Calculated properties

r2SCAN+U run on CuCr2O4 (I41/amd, no. 141) finished: thermal-conductivity-weighted median phonon mean free path Λ50 at 300 K (Boltzmann transport, r2SCAN with Hubbard U) = 18.1 nm, r2SCAN+U BTE 4ph share of heat-carrying phonon scattering at T = 300 K = 16.1 %
r2SCAN+U run on KCrO2 (P63/mmc, no. 194) finished: thermal-conductivity-weighted median phonon mean free path Λ50 at 300 K (Boltzmann transport, r2SCAN with Hubbard U) = 25.9 nm, r2SCAN+U BTE 4ph share of heat-carrying phonon scattering at T = 300 K = 5.3 %
r2SCAN+U run on α-NiMoO4 (C2/m) finished: thermal-conductivity-weighted median phonon mean free path Λ50 at 300 K (Boltzmann transport, r2SCAN with Hubbard U) = 43.6 nm, r2SCAN+U BTE 4ph share of heat-carrying phonon scattering at T = 300 K = 8.0 %
r2SCAN+U run on Cu2CoB2O6 (P21/c, no. 14) finished: thermal-conductivity-weighted median phonon mean free path Λ50 at 300 K (Boltzmann transport, r2SCAN with Hubbard U) = 22.3 nm, r2SCAN+U BTE 4ph share of heat-carrying phonon scattering at T = 300 K = 14.5 %
r2SCAN+U run on Mn7(PO4)6 (P-1) finished: thermal-conductivity-weighted median phonon mean free path Λ50 at 300 K (Boltzmann transport, r2SCAN with Hubbard U) = 1.8 nm, r2SCAN+U BTE 4ph share of heat-carrying phonon scattering at T = 300 K = 15.0 %
r2SCAN+U run on Sr2Cu(AsO4)2 (C2/m, no. 12) finished: thermal-conductivity-weighted median phonon mean free path Λ50 at 300 K (Boltzmann transport, r2SCAN with Hubbard U) = 7.3 nm, r2SCAN+U BTE 4ph share of heat-carrying phonon scattering at T = 300 K = 20.0 %
r2SCAN+U run on Mg2FeO4 (Cmmm, no. 65) finished: thermal-conductivity-weighted median phonon mean free path Λ50 at 300 K (Boltzmann transport, r2SCAN with Hubbard U) = 27.9 nm, r2SCAN+U BTE 4ph share of heat-carrying phonon scattering at T = 300 K = 4.1 %
r2SCAN+U run on Ba2Cu7(AsO4)6 (P-1, no. 2) finished: thermal-conductivity-weighted median phonon mean free path Λ50 at 300 K (Boltzmann transport, r2SCAN with Hubbard U) = 24.6 nm, r2SCAN+U BTE 4ph share of heat-carrying phonon scattering at T = 300 K = 16.3 %, κL/κL,bulk for 50 nm grains at 300 K (r2SCAN+U) = 71.6 %